Calculated properties

At the r2SCAN ΔSCF on r2SCAN+rVV10 geometries level, a surface Mo atom (bonded to 10 Mo, and to Cl of the adsorbate; level with the adsorbate-free surface's top heavy atom; one of 6 alike) beside the adsorbed product of the step MoCl5 → MoCl4* + Cl* on adsorbate-free Mo (110) facet (surface concentration Γ = 0.89 nm⁻²) (remark: its lab check passed, but had no case like this; the product may have lower forms) shows a core-level Mo 3d5/2 binding energy (from the Fermi level, calibrated to one measured line) of 227.72 eV, a core-level Mo 3d5/2 binding-energy shift (relative to the substrate's own line) of -0.18 eV, an initial-state part of the Mo 3d5/2 shift (relative to the substrate's own line) of -0.04 eV and a final-state (screening) part of the Mo 3d5/2 shift (relative to the substrate's own line) of -0.14 eV.